Computed values

amorphous indium zinc oxide with an atomic In:Zn ratio of 5:1, O atom (bonded to 2 In and 1 Zn; to 3 In and 1 Zn without the defect; 3.50 Å from the defect) at an O vacancy holding one H (charge +1; as H on metal; the missing O was bonded to 4 In; nearest metals In at 2.0 Å, In at 2.4 Å, In at 2.5 Å, In at 2.7 Å and Zn at 3.1 Å) by LAK on r²SCAN geometries (remark: such values missed their lab check; a learned potential made the glass; the sign means little, as η is near 1) => ¹⁷O quadrupole coupling constant (C_Q) 3.47 MHz
amorphous gallium zinc oxide with an atomic Ga:Zn ratio of 1:5, O atom (bonded to 1 Ga and 2 Zn at 1.79 to 2.00 Å), defect-free, quenched sample 4 by HSE06 on r²SCAN geometries (remark: such values missed their lab check; a learned potential made the glass) => ¹⁷O quadrupole coupling constant (C_Q) 5.36 MHz
amorphous indium zinc oxide with an atomic In:Zn ratio of 2:1, O atom (bonded to 2 In and 2 Zn; 2.76 Å from the defect) at an O vacancy holding two H (charge +2; as one H on metal and a hydroxyl; the missing O was bonded to 2 In and 2 Zn; nearest metals Zn at 2.2 Å, In at 2.2 Å, Zn at 2.3 Å, In at 2.6 Å and In at 2.9 Å) by r²SCAN (remark: such values missed their lab check; a learned potential made the glass; includes a lasting rearrangement of the glass) => ¹⁷O quadrupole coupling constant (C_Q) -3.02 MHz, η (EFG) 0.10
amorphous indium zinc oxide with an atomic In:Zn ratio of 1:2, O atom (bonded to 2 In and 2 Zn; 2.89 Å from the defect) at an O vacancy holding one H (charge -1; as H on metal; the missing O was bonded to 2 In and 2 Zn; nearest metals Zn at 1.9 Å, In at 2.1 Å, In at 2.3 Å, Zn at 2.7 Å and Zn at 3.2 Å) by LAK on r²SCAN geometries (remark: such values missed their lab check; a learned potential made the glass; it may ionize in a larger cell; metals trap two of the electrons, and in HSE06 such forms are almost never as stable as charge +1) => ¹⁷O quadrupole coupling constant (C_Q) -1.24 MHz